Simulation summary

| Formula | Symmetry | Method | Result |
|---|---|---|---|
| Ta3W4Ag | Pm | WC | density of states within about 0.2 eV of the Fermi level 0.721 states/eV per atom |
| Ti3Ta2VN6 | Amm2 | PET-OMat-S (machine-learned potential) | volume 9.8 Å³/atom |